We ran r²SCAN on tetragonal-phase HfO2 (P42/nmc) with substitutional nitrogen on 3.12% of the anion sublattice and 1.56% of oxygen sites left empty as compensating vacancies (epitaxially constrained to the polar phase's 0% biaxially strained (111) plane, in its own most stable orientation, Hf32O61N2 cell) (remark: the same calculation in r2SCAN+rVV10 missed its lab check; the tetragonal cell is distorted, and is tetragonal only on average) and found that its mean static k value at fixed strain is 37.9, its out-of-plane static permittivity at fixed strain, fourfold axis about 55° from the film normal is 34.4, its lowest principal static dielectric constant at constant strain is 19.8, its intermediate principal low-frequency dielectric constant at constant strain, ionic plus electronic is 40.7 and its highest principal static k value at fixed strain is 53.1.
We ran r²SCAN+rVV10//rev-vdW-DF2 on the reaction Al(CH3CH(CH2)CH3)3Cl* → Al(CH3CH(CH2)CH3)2Cl* + CH3CH(CH2)CH3* on Al-terminated γ-TiAl(110) (remark: the same calculation in rev-vdW-DF2 missed its lab check; only an estimate, as no saddle converged; the slab's lower magnetic state isn't used) and found that its forward activation barrier from the adsorbed reactant is 0.46 eV.
When D022 Al3V(112) with a flat, clean surface (p(1×1) cell) is calculated with r²SCAN, the Δd12 is 1.2 %.
We ran r²SCAN ΔSCF on r²SCAN+rVV10 geometries on an N atom (bonded to 2 H and C, and to Mo of the surface) of intact adsorbed aniline on Mo(110) (clean surface) (adsorbate coverage of 0.89 per nm²) (remark: not checked against measurements) and found that its core-level N 1s binding-energy shift (relative to N bonded to 2 H and C in gaseous aniline, after adding the adsorbate-free surface's work function) is -0.12 eV, its initial-state part of the N 1s shift (relative to N bonded to 2 H and C in gaseous aniline, after adding the adsorbate-free surface's work function) is 2.58 eV and its final-state (screening) part of the N 1s shift (relative to N bonded to 2 H and C in gaseous aniline, after adding the adsorbate-free surface's work function) is -2.70 eV.
We ran transition-state theory on optB88-vdW//r²SCAN+rVV10 on the reaction O-[C4H12NSi]* + Ru(EtCp)2 → O-Ru(EtCp)* + [C4H12NSi]EtCp (Ru(EtCp)2 = bis(ethylcyclopentadienyl)ruthenium) at a full inhibitor layer of bis(dimethylamino)dimethylsilane (bound by SiMe2(NMe2)2 + H* → SiC4H12N* + C2H7N; 3.1 per nm²), less one molecule per cell, on amorphous Ta2O5 with 4.7 OH per nm² (1.27 nm² cell, gas at 10 Pa) (remark: not checked against measurements; from a constrained structure, not a true saddle; one patch of a glass that a learned potential made; the slab has a lower form; with estimated vibrations) and found that its log10(k/s⁻¹) from the adsorbed state at 250 °C is -34.8.
When adsorbed Sb atom (Sb_ad) on free-standing monolayer 1T-SnS2 is calculated with r²SCAN+rVV10 (remark: such values missed their lab check), the (+1/+2) thermodynamic transition level above the valence band edge is 0.28 eV, the (+1/+2) thermodynamic transition level below the conduction band edge is 1.67 eV and the vacuum-aligned ε(+2/+1) is -6.83 eV.
We ran ωB97M-V//ωB97X-D3(BJ) on the gas-phase dissociation ZnEt2(py)⁺ → ZnEt2 + pyridine⁺ (py: pyridine) (remark: not checked against measurements) and found that its ΔE of dissociation at 0 K is 2.64 eV.
We ran LAK on r²SCAN geometries on an O atom (bonded to 1 In, 1 Ga and 1 Zn; 3.51 Å from the defect) at an O vacancy (charge 0; the missing O was bonded to 3 In and 1 Zn; nearest metals In at 1.5 Å, In at 2.0 Å, In at 2.4 Å, Zn at 2.5 Å and Zn at 3.1 Å) in InGaZnO4 in the amorphous phase (remark: such values missed their lab check; a learned potential made the glass) and found that its ¹⁷O quadrupolar coupling constant C_Q is -3.64 MHz.
When the gas-phase dissociative ionization e⁻ + THF → C4H7O (SMILES [CH]1CCCO1) + H⁺ + 2 e⁻ (parent molecule: tetrahydrofuran) is calculated with CCSD(T)//ωB97X-D3(BJ), the 0 K thermochemical limit for the reaction is 17.56 eV.
When O on N's site in beta-Si3N4 (space group P63/m) (2c (on the threefold axis) N site, charge +1, no free-carrier scattering, 1e20 defects/cm³, averaged over directions) is calculated with PBEsol (partly with r²SCAN force constants) + T-matrix and Boltzmann transport (remark: the same calculation in r2SCAN missed its lab check on dopants that give free carriers; the defect's scattering is probably a little low; this method makes the pure crystal's conductivity far too high), the kL (T = 200 K) is 261 W/(m·K), the kL (T = 400 K) is 103 W/(m·K) and the kL (T = 600 K) is 62.7 W/(m·K).
When the first intermediate in the aqueous cleavage of the Ti-N bond of Ti(OH)3-NH2 (a cluster model of the oxidised surface of a nitride of Ti) by H2O2 (keeping its O-O bond) (3 further explicit waters, etchant at 1 mol/L, a path on which the metal first binds the new group; at this point: with the bond whole and a new group other than water on the metal) is calculated with B3LYP-D4/C-PCM, the length of the Ti–N bond to the leaving group is 2.240 Å.
When a Zn atom (bonded to 4 O; 3.67 Å from the defect) at an O vacancy holding one H (charge -1; as H on metal; the missing O was bonded to 3 In; nearest metals In at 1.5 Å, In at 2.2 Å, Ga at 2.5 Å, In at 2.7 Å and In at 3.5 Å) in amorphous mixed oxide of indium, gallium and zinc in the atomic proportions 3:1:2 is calculated with r²SCAN (remark: not checked against measurements; a learned potential made the glass; it may ionize in a larger cell; metals trap two of the electrons, and in HSE06 such forms are almost never as stable as charge +1; includes a lasting rearrangement of the glass; without the cell's charged background, about 0.2 eV higher per unit of positive charge; with the core hole its sign may differ), the initial-state Zn 1s core-level shift (CLS) from the mean Zn binding energy in the defect-free film is 0.13 eV and the Zn 1s binding energy shift without final-state effects, relative to the same atom in the absence of the defect is -0.07 eV.
When an ordered monolayer of the amine C8H19N (R-NH2 → RNH2*, R = octyl) on clean monoclinic WO3(001) is calculated with r²SCAN+rVV10 on rev-vdW-DF2 geometries (remark: this kind of calculation missed its lab check), the surface density that minimises the energy per molecule, of the two values 1.84 and 3.69 is 1.84 molecules/nm².
When B trapped at a vacancy of N in TiN (space group Fm-3m) (B next to 6 Ti) is calculated with r²SCAN (remark: not checked against measurements), the interstitial B–vacancy binding energy without zero-point correction (positive = attractive) is 5.83 eV and the binding energy Eb between the vacancy and the B interstitial (zero-point vibrations included, positive if binding is favourable) is 5.84 eV.
When the gas-phase dissociation SeEtF → SeEt + F is calculated with ωB97M-V//ωB97X-D3(BJ) (remark: not checked against measurements), the dissociation energy at 0 K is 3.48 eV.
We ran r²SCAN+rVV10 on bilayer Ga2Se3 in the α-In2Se3 structure with oppositely polarized layers (octahedral sides inward, AbBcA BaCcB stacking) (stacking sequence read from the bottom up, capital letters denote anions) (remark: not checked against measurements) and found that its d_int (distance between the layers' facing atomic planes) is 3.224 Å, its electrostatic potential jump from the vacuum below to the vacuum above is 37.7 mV, its rigid-layer shear mode frequency is 12.5 cm^-1, its interlayer breathing frequency ωLB in the rigid-layer model is 22.5 cm^-1, its avg. ESP at upper-layer atoms minus avg. ESP at lower-layer atoms is 35.4 mV and its 2D electron density lost by the bottom layer to the top layer is -0.90 ×10¹² cm⁻².